Computed values

Task: estimate the GGA-PBE result for Nb2CN (space group P4/mmm, No. 123) (remark: doubtful).
Answer: D(E) averaged from about 0.4 eV below to about 0.4 eV above EF 0.459 states/eV per atom and ΔE_mix vs. Fm-3m NbC and Fm-3m NbN -8.178 meV per atom

In experiments on Fe2O3 (α, corundum, R-3c), the ordered moment is 5 μB (for Fe, approximate, neutron diffraction).
Task: estimate the GGA-PBE result for ferric oxide (Fe2O3) (space group R-3c, No. 167).
Answer: D(E) averaged from about 0.4 eV below to about 0.4 eV above EF 0.741 states/eV per atom, spin polarisation near the Fermi level -78.69 % and max. atomic spin moment ms 0.941 μ_B